fluorinated (001) surface of monoclinic HfO2 with a bridging F coverage of 7.6 nm⁻², surface Hf atom (bonded to 4 O and 2 F, and to P of the adsorbate; 1.0 Å below the adsorbate-free surface's top heavy atom) beside intact adsorbed PH3, areal coverage of 0.95 per square nanometer; HSE06 ΔSCF on r2SCAN+rVV10 geometries (remark: its lab check passed, but had no case like this; one of several forms of this termination; the surface is metastable, as it has a lower form; less sure for a transition metal in a compound); XPS chemical shift of Hf 4f7/2 from the substrate component: 0.00 eV